First-principles data

| formula | symmetry | case | functional | remark | result | experimental value |
|---|---|---|---|---|---|---|
| magnesium orthogermanate (Mg$_{2}$GeO$_{4}$) | I-42d, no. 122 | -1.5% (001) biaxial strain | HSE06 | - | a 6.997 angstrom; c-axis length 6.843 angstrom; ρ 3.672 g/cc; mean NN distance 1.813 angstrom; minimum first-shell distance around Ge 1.753 angstrom; longest Ge–X distance (X = first-shell neighbor) 1.753 angstrom | unstrained Mg2GeO4 (olivine, Pnma): density 4.029 g/cm³ (single crystal, 298 K) |
| Mg$_{3}$YLu$_{2}$Pd$_{2}$Au | Amm2, no. 38 | - | r2SCAN | - | density of electronic states g(E) within roughly 0.2 eV on either side of the Fermi level 0.728 states/eV per atom | - |
| Cs$_{2}$CrClBr$_{5}$ | I4mm, no. 107 | +1.2% (001) biaxial strain | SOGGA | - | volume 31.4 Å^3/atom | - |
| silicon tetrachloride (SiCl$_{4}$) | I-43m, no. 217 | - | r2SCAN+D3(BJ) | - | volume 32.1 Å^3/atom | - |
| MoPt$_{2}$ | Immm, no. 71 | at a pressure of 12 GPa | AM05 | - | density of electronic states g(E) within roughly 0.2 eV on either side of the Fermi level 0.578 states/eV per atom; mean magnitude of the group velocity on the Fermi surface 5.612 10⁵ m/s | - |
| SrAuP | P-6m2, no. 187 | - | PBEsol | doubtful: it includes the strain energy of another functional's geometry | E$_{f}$ -0.95 eV atom⁻¹ | - |
| Y$_{2}$Ru$_{3}$Cu | R-3m, no. 166 | - | r2SCAN | - | a 5.250 angstrom; c-axis length 13.06 angstrom; ρ 8.699 g/cc; mean NN distance 2.778 angstrom | - |
| In8P7Sb | P-4m2 | - | GFN1-xTB (tight binding) | - | bulk modulus K 65 GPa | - |
| Pt$_{4}$GeSi | P4/mmm, no. 123 | - | HSE06 | - | computed VBM–CBM gap 0.00 eV | - |
| Ni6PtGe4 | P3m1 | +1.5% shear strain between [11-20] and [0001] | r2SCAN | - | mean NN distance 2.368 angstrom; minimum first-shell distance around Ni 2.269 angstrom; longest Ni–X distance (X = first-shell neighbor) 3.202 angstrom | - |
| ZrNiGe | Pnma, no. 62 | +1% [100] uniaxial strain | PBEsol+DMFT | - | maximum dynamically screened moment of a d shell in the paramagnetic state 0.048 Bohr magnetons; instantaneous d-shell moment (maximum over sites) 1.014 Bohr magnetons; quasiparticle mass enhancement 1.170 | - |
| SrRuAs | P4/nmm | - | r2SCAN+D3(BJ) | - | volume 25.0 Å^3/atom | - |
| ScHf$_{3}$C$_{2}$Te$_{2}$ | P-3m1, no. 164 | P-3m1 ordering, 0% unlike pairs | PBEsol | - | E$_{f}$ -0.94 eV atom⁻¹ | - |
| SrRhAs | P2$_{1}$3, no. 198 | - | r2SCAN | - | volume 23.2 Å^3/atom | - |
| Ti$_{2}$InAl | P4/mmm, no. 123 | - | AM05 | - | density of electronic states g(E) within roughly 0.2 eV on either side of the Fermi level 0.856 states/eV per atom; mean magnitude of the group velocity on the Fermi surface 3.038 10⁵ m/s | - |
| LuNi$_{2}$Ge$_{2}$ | I4/mmm, no. 139 | - | MACE-MPA-0 (machine-learned potential) | - | volume 15.8 Å^3/atom | - |